Calculated properties

Compound, Space group, Case, Functional, Remark, Work function [eV], observed
Ru2RhAl3 intermetallic, P-3m1, "(10-10) face, film 18.2 angstroms in thickness", r²SCAN, -, 4.45, -
Ba3Al2Sn2 intermetallic, -, "slab model of the (100) surface, ≈11 Å thick, Al → In substitution at the outermost Al sites", HISS, -, 3.56, -
SrMg4Ag2 intermetallic, P42/mnm, "(001) face, film 11.4 angstroms in thickness", GGA-PBEsol, -, 3.58, -
Pt5Cu2Ga intermetallic, Pbam, "(100) face, film 10.7 angstroms in thickness", r2SCAN+SOC, -, 4.92, -
Sc3Ir2In3, -, "(10-10) film, about 13 Å thick (on the ordered crystal's own axes)", HSE, doubtful: this k-mesh is coarse for a metal, 3.46, -
scandium hafnium nitride ScHfN2, P4/mmm, "(110) face, film 9.0 angstroms in thickness", DFT-LDA, doubtful, 2.35, -
VMo4 intermetallic, R-3m, "(0001) face, film 17.9 angstroms in thickness", HSE, -, 3.90, -
ZrAg2In intermetallic, P4mm, "(110) face, film 9.0 angstroms in thickness", HSE, -, 4.00, -
TiMo3 intermetallic, Cmmm, "(010) face, film 11.2 angstroms in thickness", GGA-PBEsol, -, 4.62, -
FeCo3Pd3 intermetallic, Imm2, "(100) face, film 4.0 angstroms in thickness", DFT-LDA, -, 4.51, -
TiNb3Ga2 intermetallic, -, "slab model of the (010) surface, ~13 Å thick, indexed on the ordered crystal's axes, outermost Ga replaced by Al", DFT-LDA, -, 4.30, -
zirconium cobalt silicide ZrCoSi, Pnma, "(001) face, film 7.0 angstroms in thickness", SG4, -, 3.34, -
Zr8Sn, -, "(110) film, about 14 Å thick ({100} on the underlying cubic axes)", GGA-PBEsol, -, 4.09, -
TaPtAl, F-43m, "(110) surface, 14.9 Å film", GGA-PBEsol, -, 4.38, -
Zr4ZnIn intermetallic, C2/m, "(100) face, film 14.6 angstroms in thickness", HSE, -, 3.69, -
MgHf4In5 intermetallic, P4/mmm, "(101) face, film 9.2 angstroms in thickness", GGA-PBEsol, -, 3.82, -
indium gallium telluride In2GaTe3, I4/mmm, "(110) face, film 12.1 angstroms in thickness", GGA-PBEsol, -, 4.45, -
zirconium ruthenium palladium silicide Zr2Ru3PdSi3, Amm2, "(010) face, film 21.7 angstroms in thickness", DFT-LDA, -, 3.58, -
URh2Ge2, P4/nmm, "(100) surface, 4.1 Å film", HSE03, not the ground state; doubtful, 3.75, -
CrNi5 intermetallic, P4/mmm, "(101) face, film 9.5 angstroms in thickness", GGA-PBEsol, -, 4.72, -
Hf2VS4Te2, C2/m, "sheet, 2 layers", DFT-LDA, -, 5.61, -
titanium silicide Ti5Si, Cmmm, "(100) face, film 7.8 angstroms in thickness", GGA-PBEsol, -, 4.05, -
hafnium zirconium niobium nitride HfZr3NbN5, I4mm, "(110) face, film 9.0 angstroms in thickness", r²SCAN, -, 2.21, -
yttrium zinc germanide YZn2Ge2, Cmcm, "(001) face, film 4.0 angstroms in thickness", HSE, doubtful, 4.36, -
Ti3Sn intermetallic, Cmcm, "(010) face, film 15.6 angstroms in thickness", MS1, -, 3.97, -
VZr2CN2, Imm2, "(010) face, film 6.7 angstroms in thickness", GGA-PBEsol, -, 3.09, -
rutile MoO2, P42/mnm, "(101) face, film 5.2 angstroms in thickness", DFT-LDA, -, 4.81, MoO2 (P21/c): work function = 5.9 eV (photoemission spectroscopy)
In5Sn intermetallic, R32, "(10-10) face, film 8.2 angstroms in thickness", DFT-LDA, -, 3.93, -
BaMgAu intermetallic, P-62m, "(10-10) face, film 21.0 angstroms in thickness", HSE, -, 2.24, -
CaMgCu intermetallic, Pbcm, "(100) face, film 5.7 angstroms in thickness", GGA-PBEsol, -, 2.90, -
Ag4Al3 intermetallic, Cm, "(010) face, film 5.9 angstroms in thickness", r2SCAN+D3(BJ), -, 4.17, -
La2Pt6Zn intermetallic, -, "slab model of the (0001) surface, ~12 Å thick, indexed on the ordered crystal's axes, outermost Pt replaced by Pd", HSE, doubtful, 4.48, -